DFT results

formula & space group & case & method & mean atomic volume [Å³/atom] \\
\hline
ReTe2 & P-6m2 & - & r2SCAN+rVV10 & 26.5 \\
PbCd6Te7 & R3m & - & PET-OMat-S (machine-learned potential) & 37.9 \\
Co2Ni3Al3 & Amm2 & at 2.5 GPa & BEEF-vdW & 11.6 \\
monoclinic MgSbTe$_{2}$I & C2/m & - & PBEsol & 31.7 \\